compound & space group & system & method & remark & result \\
\hline
GdFeO3-type VYO₃ & - & O 1s core electrons & hybrid DFT (HSE06) & - & binding energy E_B (E_VBM = 0) 528.32 eV \\
SbAs₂P & Pm, monoclinic & T = 600 K & r2SCAN+rVV10 & metallic, and in good metals electrons carry most of the heat; the lattice part leaves out scattering by electrons, so may be too high & lattice thermal conductivity along the a axis 0.98 W/mK; lattice thermal conductivity along the b axis 6.1 W/mK; LTC along the c-axis 1.8 W/mK \\